Simulation summary

polar o-HfO$_{2}$ co-doped on the cation sublattice with Y (6.25%) and Mo (3.12%), fully relaxed (zero stress), one Hf$_{29}$Y$_{2}$MoO$_{64}$ SQS realization, single ferroelectric domain, Voigt axes 1 ∥ long lattice vector and 3 ∥ P counted from fluorite | r2SCAN (remark: not checked against measurements) | C44: 92 GPa | C55: 84 GPa | C66: 126 GPa
HfSiO4 [I41/amd], vanadium (V, which isn't a vacancy) on Hf's site | DD-RSH-CAM | shortest V–O bond length, q = -2: 2.14 Å | displacement of V from the lattice site in charge state -2: 0.30 Å | shortest V–O bond length, q = -3: 2.14 Å | displacement of V from the lattice site in charge state -3: 0.29 Å
hexagonal boron nitride, H$_{\mathrm{i}}$ center, total magnetic moment 1 μB for q = 0 and 0 μB for q = -1 | HSE06 + one-dimensional multiphonon theory (remark: one charge is never the lowest (negative U); from an extrapolated curve; such values missed their lab check badly, and real capture can be far faster) | direct multiphonon electron capture cross-section at 300 K, charge state 0: 2.4e-20 cm² | direct multiphonon electron capture cross-section at 150 K, charge state 0: 8.8e-21 cm² | direct multiphonon electron capture cross-section at 450 K, charge state 0: 9.6e-20 cm² | direct multiphonon electron capture coefficient at 300 K for the defect in charge state 0: 2.6e-13 cm³/s | E$_{a}$ of the electron capture cross section around 300 K, defect initially in charge state 0: 0.07 eV
bare Ge(100)-p(2×2) surface with asymmetric dimers, one impact of a neutral 15 eV Ar atom, normal-incidence trajectory, lateral offset 1.00 Å from Ge (1.6 Å below top) and 1.57 Å from Ge (3.0 Å below top), T = 0 K, evaluated when the force on the projectile is greatest | RPBE on r2SCAN geometries (remark: not checked against measurements; one trajectory, not a mean) | E$_{pot}$ − E$_{pot}$(slab at rest, projectile at ∞): 7.82 eV
pristine monoclinic WO$_{3}$(001) slab after adding 1.8 HF per nm² as adsorbate, 1.08 nm^2 surface supercell | r2SCAN+rVV10 | n$_{bb}$,broken per simulation cell: 0
Hf_Zn-doped Zn$_{2}$SnO$_{4}$ (P$_{4122}$) at 3.12% Zn-site occupancy, 7.7×10²⁰ cm⁻³, neutral impurity under periodic boundary conditions, site surrounded by 6 O, cell held at the undoped r2SCAN lattice, without spin-orbit coupling | TASK on r2SCAN geometries (remark: the same calculation in HSE06 missed its lab check) | free-carrier optical mass for light polarised along c (rigid-band host, equal electron concentration): 0.482 m0 | conductivity effective mass perpendicular to c (pristine host, rigid-band model, same electron density): 0.489 m0
a free-standing (100) film of 6 cation layers cut from polar orthorhombic (Pca21) Hf0.5Zr0.5O2, polar axis c, Hf and Zr in alternate planes, with 1 × (3 O replaced by 2 N) on each face per 26 Å² cell | LDA on r2SCAN+rVV10 geometries (remark: not checked against measurements; the bare film is only metastable) | E$_{sub}$ per 2 N replacing 3 O (bare film reference, NH$_{3}$ source, H$_{2}$O by-product, negative if favorable): 5.137 eV
an extra Ag atom in amorphous Ni50Ta50, relaxed from the largest voids, mean over sites | RPBE on r2SCAN geometries (remark: not checked against measurements; a learned potential made the glass) | E$_{sol}$ vs. bulk Ag: 1.53 eV | E$_{sol}$ at the saddle point of the easiest hop, referenced to bulk Ag: 3.23 eV
NiSi$_{2}$ (nickel disilicide) [Fm$\bar{3}$m, no. 225], CaF2-type, under uniaxial tensile stress along [100] | r2SCAN | elastic modulus E in the small-strain limit: 89 GPa
decomposition of Si$_{3}$H$_{8}$* to SiH$_{3}$SiH$_{2}$* + SiH$_{3}$* on t-MoSi$_{2}$(112) with Si termination and a precoverage of 4.0 N(CH$_{3}$)$_{2}$/nm², cell cross-section 1.24 nm^2 | rev-vdW-DF2 (remark: not checked against measurements; an adsorbed state may be short-lived) | reaction energy for separately adsorbed reactants and products: -0.31 eV
amorphous InGaZnO4, O atom (bonded to 1 In, 1 Ga and 1 Zn; 3.02 Å from the defect) at interstitial H (charge -1; as H on metal; nearest metals In at 1.8 Å, In at 2.2 Å, Zn at 2.4 Å, Ga at 3.1 Å and Ga at 3.3 Å) | r2SCAN (remark: not checked against measurements; a learned potential made the glass; usually not the lowest form at this charge; includes a lasting rearrangement of the glass; without the cell's charged background, about 0.2 eV higher per unit of positive charge; with the core hole its sign may differ) | initial-state chemical shift of the O 1s binding energy from its mean in the defect-free film: -0.17 eV | O 1s binding energy shift without final-state effects, relative to the same atom in the absence of the defect: -0.16 eV
reaction Mo(PhEt)2* → Mo(PhEt)* + PhEt* on Mo(321) precovered with 7.8 H per nm², 1.67 nm² cell, PhEt: ethylbenzene | r2SCAN+rVV10//rev-vdW-DF2 (remark: the same calculation in rev-vdW-DF2 missed its lab check on clean surfaces' barriers; an adsorbate's ring lies on the surface, and has nearly left its metal; DFT didn't follow the whole path) | E$_{TS}$ − E$_{IS}$, with the adsorbed reactant as initial state: 0.52 eV
interstitial H in amorphous In-Ga-Zn oxide (In:Ga:Zn = 2:1:2), 161-atom sample no. 5, Fermi level at the conduction band minimum, against ½H2 | DD-PBE0 (remark: a learned potential made the glass; the activation energy is too high, to judge by measurements) | sum of the lowest formation energy and the long-range migration barrier, charge +1: 0.42 eV
Zn$_{4}$SeS$_{3}$ [P$\bar{4}$3m, no. 215], Mo$_{\mathrm{i}}$ center, ordered phase of the alloy, optimal growth conditions for incorporation, Mo chemical potential 0 eV relative to its elemental reference | r2SCAN with HSE06 band edges (remark: a lower state may be missing; an unsure finite-size correction; not checked against measurements) | defect formation energy at the valence band maximum (q = +4): 1.16 eV | defect formation energy at the valence band maximum (q = +3): 0.22 eV
GaAs (gallium arsenide), (Ga$_{\mathrm{As}}$ + Ga$_{\mathrm{As}}$) complex, charge +1, spin 1/2, about Cs symmetry, nucleus: Ga with 3 As at 2.44 to 2.46 Å and 1 Ga at 2.56 Å, 2.56 Å from the atom with the most spin, mean of 2 alike | HSE06 (remark: the ground state is unsure; the isotropic part lacks core polarization) | smallest-magnitude principal value of the ⁶⁹Ga hyperfine tensor: 121 MHz | intermediate-magnitude principal value of the ⁶⁹Ga hyperfine tensor: 124 MHz | gallium-69 hyperfine parameter along the principal axis of strongest coupling: 256 MHz
amorphous gallium zinc oxide with an atomic Ga:Zn ratio of 1:5, Zn atom (with a share of the trapped electrons; neighbours O at 1.99, 2.02 and 2.31 Å; nearest metal Zn at 2.42 Å; 3.27 Å from the defect) at interstitial H (charge -1; as a hydroxyl; nearest metals Zn at 2.5 Å, Zn at 2.5 Å, Zn at 3.3 Å, Zn at 3.4 Å and Zn at 3.6 Å) | HSE06 ΔSCF on r2SCAN geometries (remark: not checked against measurements; a learned potential made the glass; it may ionize in a larger cell; metals trap two of the electrons, and in HSE06 such forms are almost never as stable as charge +1; without the cell's charged background, about 0.2 eV higher per unit of positive charge) | Zn 2p core-level shift (CLS) from the mean Zn binding energy in the pristine film: -0.34 eV
intermediate in the oxidative addition reaction NiCl$_{2}$ + N$_{2}$H$_{4}$ → Ni(NH$_{2}$)$_{2}$Cl$_{2}$ in the gas phase, spin multiplicity 3, containing both old and new bonds | PW6B95-D3(BJ)//ωB97X-D3(BJ) (remark: not checked against measurements) | relative enthalpy ΔH at 298 K (isolated reactants taken as zero): -111.8 kJ/mol
amorphous In-Zn oxide (In:Zn = 1:2), O atom (neighbours Zn at 2.00 Å (which has 4 O), In at 2.13 Å (5 O), In at 2.19 Å (6 O), In at 2.20 Å (5 O)), defect-free, quenched sample 4, 1 eV broadening, energy scale calibrated to ZnO's measured peak | r2SCAN with a full core hole (remark: such values missed their lab check; a learned potential made the glass) | oxygen K-edge photoabsorption onset (defined by σ reaching 0.25 Mb): 531.72 eV | O K-edge XAS centroid (528–548 eV): 538.54 eV | energy of the 1st of 3 peaks in the oxygen K-edge X-ray absorption spectrum: 533.3 eV | position of the 2nd of 3 oxygen K-edge absorption peaks: 537.1 eV | photon energy at the 3rd of 3 O K-edge absorption maxima: 539.6 eV
pristine (111) facet of Au, ordered monolayer of the sulfonic acid C10H5F17O3S (R-SO3H → RSO3* + ½ H2, R = 1H,1H,2H,2H-perfluorodecyl) | rev-vdW-DF2 (remark: this kind of calculation missed its lab check; without the herringbone reconstruction) | packing density with the lowest energy per molecule among 2.29, 2.75 and 3.43: 3.43 molecules/nm²
reaction CuH* → Cu* + H* on Al/Cu-terminated η2-CuAl(001) (axes b < c < a) | harmonic transition-state theory on r2SCAN+rVV10//rev-vdW-DF2 (remark: the same calculation in rev-vdW-DF2 missed its lab check on barriers) | log10(k$_{1}$/s⁻¹), forward step, T = 200 °C: 1.2 | log10(k$_{1}$/s⁻¹), forward step, T = 300 °C: 3.4 | log10(k$_{1}$/s⁻¹), forward step, T = 400 °C: 4.9 | log10 of the reverse rate constant in s⁻¹ at 300 °C, per site at unit coverages: 9.6
YF$_{3}$(010), ligand transfer F* + HCl → Cl* + HF, which hands Cl to a top Y atom (originally bonded to 8 F), 1.66 nm^2 surface supercell | ωB97M-V//r2SCAN+rVV10 (remark: r2SCAN+rVV10 missed its lab check on barriers; a lower path may exist; a more strongly bound state lies off this path) | overall activation energy with desorption included, taken as the largest climb from any state to a later one: 0.61 eV
TiC [Fm-3m], Be on C's site | PBEsol on r2SCAN geometries (remark: not checked against measurements) | Be impurity formation energy, referenced to bulk Be and diamond: 2.71 eV
H$_{3}$PO$_{4}$-promoted aqueous hydrolysis of the Si-Si bond of Si(SiH$_{3}$)$_{2}$F-SiH$_{3}$ (Si cluster model), plus 3 explicit H2O, etchant conc. 1 M, proceeding associatively | r2SCAN-D4/SMD//B3LYP-D4 (remark: this method missed its lab check; the change with temperature is unreliable) | base-10 logarithm of the per-bond Eyring rate in s⁻¹ at 80 °C and an etchant concentration of 1 mol L⁻¹: -4.7 | base-10 logarithm of the per-bond Eyring rate in s⁻¹ at 160 °C and an etchant concentration of 1 mol L⁻¹: -3.3
near-interfacial V_O defect with one N atom added, a-SiO$_{2}$ on a-InGaZnO$_{4}$, model #2, z = 1.2 Å into amorphous InGaZnO$_{4}$, with z = 0 at interface 1 | HISS (remark: one site in one model; the defect moves or rebonds away from this site; an unsure charge correction; its depth differs with its charge; the same calculation in HSE06 missed its lab check) | trap energy E$_{T}$ − E$_{V}$ for the +4/+1 transition, with respect to the a-InGaZnO$_{4}$ valence band: 2.37 eV | trap energy E$_{T}$ − E$_{V}$ for the +4/0 transition, with respect to the a-InGaZnO$_{4}$ valence band: 2.39 eV